DFT results

| Formula | Symmetry | Method | Result |
|---|---|---|---|
| rhombohedral NaScTe2 | R-3m | PBE | density 4.58 g/cm³; energy above competing phases -72 meV/atom; cohesive energy 3.70 eV/atom |
| orthorhombic LaCoRu2B2 | Cmmm | r2SCAN | density 9.08 g/cm³; energy above competing phases 99 meV/atom; cohesive energy 6.00 eV/atom; states at Fermi level 0.56 per eV per atom |